Calculated properties

ordered Sn0.75Si0.25O2 [Pmm2, #25] by PBEsol → mean electron effective mass 0.22 m_e
Ga4TeSe2S [R3m, #160], under biaxial strain of -1.2% in the (0001) plane by PBE+D3(BJ) (remark: doubtful) → mean electron effective mass 0.12 m_e
ordered Hf0.25Zr0.75O2 [Pmm2, #25], under biaxial strain of +0.8% in the (100) plane by PBEsol → mean electron effective mass 0.80 m_e
Sc4AlGaN6 [C2/m, #12], under biaxial strain of +2.4% in the (001) plane by PBE → mean electron effective mass 0.38 m_e
ordered Bi2Se0.5S2.5 [P21/m, #11] by r²SCAN → mean electron effective mass 0.38 m_e
ordered LaI1.5Br1.5 [P-6, #174] by PBEsol → mean electron effective mass 1.79 m_e
Sn3GeSi2N8 [Pm, #6], under biaxial strain of +1.5% in the (100) plane by PBEsol → mean electron effective mass 0.24 m_e
InGaAlP3 [Imm2, #44], under biaxial strain of -1.5% in the (001) plane by PBE → mean electron effective mass 0.13 m_e